Computed values

| formula | symmetry | system | theory | computed band gap [eV] | measured |
|---|---|---|---|---|---|
| orthorhombic ordered In$_{0.8}$Al$_{0.2}$P$_{0.6}$Sb$_{0.4}$ | Imm2, #44 | at 4 GPa | hybrid DFT (HSE06) | 1.02 | - |
| triclinic CuMnO$_{2}$ (copper manganese oxide) | P$\bar{1}$, #2 | -1% uniaxial strain along [100] | hybrid DFT (HSE06) | 2.11 | - |
| triclinic CH$_{3}$N$_{3}$O$_{2}$Se | P$\bar{1}$, #2 | +1.6% biaxial strain in the (010) plane, other dimensions held | optB88-vdW | 3.67 | - |
| cubic LaCoZn$_{3}$ intermetallic | Pm$\bar{3}$m, #221 | at 5 GPa | DFT (PBEsol) | 0.00 | - |
| Al2Ga2N3As | P3m1 | -2.4% uniaxial strain along [0001] | hybrid DFT (HSE06) | 0.00 | - |
| orthorhombic SnO (tin oxide) | Pmn2$_{1}$, #31 | - | RS-DDH | 2.16 | SnO (P4/nmm): band gap 0.7 eV (indirect, approximate) |
| BeCdSnSiP4 | I-4 | - | hybrid DFT (HSE06) | 1.54 | - |
| rhombohedral Rh$_{3}$Cu$_{2}$ intermetallic | R$\bar{3}$m, #166 | - | hybrid DFT (HSE06) | 0.00 | - |